Simulation summary

Compound; Case; Theory; Remark; Result
(2×1) phase of H-covered Si(001); "reaction Si2H6(g) + H* → Si2H5* + H2(g) (exchange with a surface group; the molecule's Si atom gives one of its own H atoms to the leaving group, and takes the surface's) at a surface Ge atom next to Si, 2.36 nm² surface cell"; transition-state theory on HSE06-D3(BJ)//r2SCAN+rVV10; not checked against measurements; "log10(k/s⁻¹) from the adsorbed state at 800 °C 3.7; log10(k/s⁻¹) from the adsorbed state at 1000 °C 5.4"
single-silanol-terminated (101) surface of α-cristobalite SiO2 with a hydroxyl density of 4.9 nm⁻²; "etch step (*O)2(*S)SiF + HF(g) + H2O(g) → (*O)2SiF2 + *SH + H2O(g) (HF breaking the Si-S back bond, with H2O as the proton's relay; S in place of one of the site's O neighbours), 1.63 nm² surface cell"; transition-state theory on RPBE//r2SCAN+rVV10; "r2SCAN+rVV10 missed its lab check on barriers; the products lie above the transition state"; "log10(k/s⁻¹) for barrier crossing from the adsorbed state at 25 °C -8.5; log10(k/s⁻¹) for barrier crossing from the adsorbed state at 250 °C 0.3; log10(k/s⁻¹) for barrier crossing from the adsorbed state at 600 °C 4.9"
clean Si(001)-2×1 with rebonded SB steps; reaction PH3(g) → PH2* + H* (dissociative adsorption) at two neighbouring rebonded atoms at a step's foot (bare Si and bare Si), 4.73 nm² cell; transition-state theory on r2SCAN+rVV10; "this method missed its lab check on barriers; other bonds change too; the steps were kept buckled, though a level form with spins is lower in some methods"; "log10(k/s⁻¹) from the adsorbed state at 400 °C 11.3; log10(k/s⁻¹) from the adsorbed state at 600 °C 11.5; log10(k/s⁻¹) from the adsorbed state at 800 °C 11.7; log10(k/s⁻¹) from the adsorbed state at 1000 °C 11.8"